crystal  space group  system  theory  remark  result
tetragonal Zr₃Te(110) surface  #82  -  RPBE  -  RPBE adsorption energy of H -0.73 eV; RPBE adsorption energy of OH -1.42 eV; ΔE_H* − ΔE_OH* from RPBE 0.69 eV
trigonal Al₂VS₄  #164  neutral vacant vanadium site, at the V-rich extreme  r²SCAN+rVV10  -  E_f 2.6 eV
hexagonal Ta₄Nb₄Ge₃C₆  #187  -  r2SCAN  -  ρ_calc 10.28 g cm⁻³; cohesive energy 7.31 eV/atom; total density of states (TDOS) at EF 0.42 per eV per atom
hexagonal LiPt  #187  -  r2SCAN  -  ρ_calc 12.34 g cm⁻³; cohesive energy 4.27 eV/atom; total density of states (TDOS) at EF 0.283 per eV per atom
orthorhombic CaBiZnO₂(AsO₄)  #62  ion: O, by: vacancy, directions: 1  r²SCAN (on a learned potential's structures, which DFT didn't relax again where its forces were small, with any size correction from that potential's own relaxations)  here with no correction for the supercell's size  O vacancy migration barrier along the lowest-energy path 0.37 eV
orthorhombic CaSi₂B₂O₈(100) surface  #62  -  r2SCAN  -  valence band maximum below the vacuum level 7.2 eV
rhombohedral NiMn₂TiO₆  #148  -  r²SCAN+U  -  modulus of rigidity 80 GPa; modulus of elasticity in tension 211 GPa
trigonal ZrGe₂O₆  #162  -  the study of doping limits (r²SCAN, against HSE06's band edges)  -  p-type Fermi level limit above Ev 1.48 eV; n-type doping limit (E_CBM − EF) 0.83 eV
monoclinic Tl₂Ti₅O₁₁  #11  -  r²SCAN+U+rVV10  -  mean atomic volume 17 Å³/atom
tetragonal WPd₂  #139  -  LDA  -  spin-fluctuation repulsion parameter μₛ 0.30
rhombohedral K₂Na₆Mg₇ZnH₂₄  #148  -  r2SCAN  -  E_f -0.3 eV/atom
hexagonal LaRu₃Si₂  #191  -  r2SCAN  -  modulus of rigidity 109 GPa; modulus of elasticity in tension 272 GPa